crystal, symmetry, case, theory, remark, result
Ir2AgZn5, I4/mmm, -, r2SCAN, -, unit-cell edge length a 5.511 angstrom; length of lattice vector c 7.405 angstrom; mass per unit volume 12.10 g/cc; nearest-neighbor distance averaged over all atoms 2.688 angstrom; smallest first-neighbour distance of iridium 2.688 angstrom; longest Ir–neighbour distance in the first coordination sphere 2.755 angstrom
In4GaScAs6, Pmm2, -, PET-OMAD-S (machine-learned potential), without LO-TO splitting, highest optical phonon frequency at Γ 274 cm⁻¹
Tl2MnSiTe4, I-42m, -, HISS, -, harmonic average of the effective mass of holes over crystal directions 0.520 m₀; highest spin moment of any atom 4.683 Bohr magnetons
SrScAuSe3, P21/m, -, r2SCAN, -, mass per unit volume 6.459 g/cc; nearest-neighbor distance averaged over all atoms 2.740 angstrom; unit-cell edge length a 8.040 angstrom; length of lattice vector b 4.037 angstrom; length of lattice vector c 9.327 angstrom; lattice angle β of the conventional cell 105.8 degrees
MgHgSn2P4, I-4, -, rSCAN, doubtful: it includes the strain energy of another functional's geometry, ΔH_f -0.23 eV/atom
Eu4MgZn3Ge4, Imm2, -, HSE06, -, calculated band-gap energy 0.00 eV
Ag2CuPO4, P1, +0.8% uniaxial strain along [001], HSE06, -, unit-cell edge length a 4.946 angstrom; length of lattice vector b 4.914 angstrom; length of lattice vector c 5.519 angstrom; mass per unit volume 5.819 g/cc; nearest-neighbor distance averaged over all atoms 1.781 angstrom; smallest first-neighbour distance of silver 2.322 angstrom
Zn2Sb2O7, C2/m, "+2.4% uniaxial strain along [001], other dimensions held", r²SCAN50, -, calculated band-gap energy 6.71 eV
Mn5Ga2Al, I4/mmm, -, MACE-MPA-0 (machine-learned potential), not the ground state, incompressibility 124 GPa
Ba2MnSO6, P4/mmm, -, MACE-MPA-0 (machine-learned potential), not the ground state, elastic stiffness constant C44 85.17 GPa; Poisson's ratio (Hill) 0.220; aggregate compressional wave velocity V_P 5.998 km s⁻¹; transverse sound velocity v_t of the polycrystalline aggregate 3.592 km s⁻¹; θ_D from elastic constants 499.8 K
Ba2CoPtN, P4/mmm, -, PBEsol, -, unit-cell edge length a 5.598 angstrom; length of lattice vector c 3.482 angstrom; mass per unit volume 8.257 g/cc; nearest-neighbor distance averaged over all atoms 2.475 angstrom; smallest first-neighbour distance of cobalt 1.741 angstrom; longest Co–neighbour distance in the first coordination sphere 1.741 angstrom
SrRh6Sn3As, P-6m2, +6.75% shear strain between [11-20] and [1-100], optB86b-vdW, -, calculated band-gap energy 0.00 eV